amorphous Ge28As6Se66 was studied in a learned potential, where its volumetric mass density equals 3.978 g/cm3, its number density of atoms equals 31.13 atoms/nm³ and its mean coordination number ⟨r⟩ equals 2.632.

amorphous 37Al2O3·63SiO2 was studied in r2SCAN+rVV10 (remark: a learned potential made the glass), where its volumetric mass density equals 2.673 g/cm3, its Young's modulus equals 95.4 GPa, its cation coordination number (mean) equals 4.20, its average bond length d_avg equals 1.722 Å and its energy of formation ΔEf equals -3.05 eV per atom.

Within r2SCAN with HSE06's shift, amorphous 80.4TiO2·16.5ZrO2·3.1Nb2O5 (remark: a learned potential made the glass) is found to have a calculated Eg (Tauc) of 4.01 eV and an index of refraction at 633 nm of 2.401.

amorphous Ti63Hf20La17 oxide was studied in r2SCAN with HSE06's shift (remark: a learned potential made the glass), where its calculated Eg (Tauc) equals 4.20 eV and its index of refraction at 633 nm equals 2.252.

amorphous Hf53Si27Mg20 oxide was studied in r2SCAN+rVV10 (remark: a learned potential made the glass), where its volumetric mass density equals 6.587 g/cm3, its Young's modulus equals 122 GPa, its cation coordination number (mean) equals 5.44, its average bond length d_avg equals 1.998 Å and its energy of formation ΔEf equals -3.39 eV per atom.

Within r2SCAN+rVV10, amorphous 55.4SnO2·31.6SiO2·13In2O3 (remark: a learned potential made the glass) is found to have a volumetric mass density of 5.431 g/cm3, a Young's modulus of 98.0 GPa, a cation coordination number (mean) of 5.23, an average bond length d_avg of 1.996 Å and an energy of formation ΔEf of -2.07 eV per atom.

amorphous Si0.57La0.32Y0.11O1.32N0.31 was studied in r2SCAN with HSE06's shift (remark: a learned potential made the glass), where its index of refraction at 633 nm equals 1.859.

Within DFT (r2SCAN), amorphous 49ZnO·39SnO2·12ZrO2 (remark: a learned potential made the glass) is found to have a static dielectric constant of 16.6.

Within DFT (r2SCAN), amorphous Si15B46N5H34 (at.%, density 1.673 g/cm³) (remark: a learned potential made the glass) is found to have a static dielectric constant of 7.56.

Within r2SCAN with HSE06's shift, amorphous Si0.63Al0.37O1.507N0.205 (remark: a learned potential made the glass) is found to have a calculated Eg (Tauc) of 5.92 eV and an index of refraction at 633 nm of 1.614.

Within r2SCAN+rVV10, amorphous Hf0.82Al0.1Mg0.08O1.733N0.091 (remark: a learned potential made the glass) is found to have a volumetric mass density of 8.698 g/cm3, a Young's modulus of 146 GPa, a cation coordination number (mean) of 6.05, an average bond length d_avg of 2.080 Å and an energy of formation ΔEf of -3.52 eV per atom.

Within r2SCAN with HSE06's shift, amorphous (SnO2)0.889(In2O3)0.072(Ga2O3)0.039 (remark: a learned potential made the glass) is found to have an index of refraction at 633 nm of 2.095.

Within DFT (r2SCAN), amorphous 27.8Al2O3·49.6ZrO2·14.3La2O3·8.3Sc2O3 (remark: a learned potential made the glass) is found to have a static dielectric constant of 17.9.

amorphous Fe59Si19B15Zr7 was studied in DFT (r2SCAN) (remark: a learned potential made the glass), where its volumetric mass density equals 6.630 g/cm3, its mean coordination equals 11.7, its average bond length d_avg equals 2.526 Å and its energy of formation ΔEf equals -0.129 eV per atom.

amorphous Ge24Te76 was studied in r2SCAN with HSE06's shift (remark: a learned potential made the glass), where its index of refraction at 1550 nm equals 4.216.

amorphous Ge25Ga14S49.4Se11.6 was studied in hybrid DFT (HSE06) (remark: a learned potential made the glass), where its calculated bandgap without tail states equals 2.74 eV.